First-principles data

Li5O2(OH) [P21/m, no. 11] (element: Li, temperature: 600, vacancies: 2) was studied in PET-MAD corrected by r2SCAN, by classical dynamics, where its activation energy of lithium self-diffusion with 2% vacancies on the lithium sublattice from molecular dynamics with a DFT-corrected interatomic potential equals 0.59 eV.